Simulation summary

[r2SCAN+rVV10] (101) surface of α-cristobalite SiO2 with a single-silanol density of 4.9 nm⁻², etch step (*O)3Si(CF3) + HF(g) + H2O(g) → (*O)3SiF + CHF3(g) + H2O(g) (HF replacing CF3, with H2O as the proton's relay), 1.63 nm² cell: change in outward dipole moment per cell after the reaction step and removal of any gaseous product, relative to the surface before the step = 0.18 e Å